Computed values

Q: What does r2SCAN give for HfGe (space group Cmcm)?
A: The cell volume per atom is 18 Å^3/atom.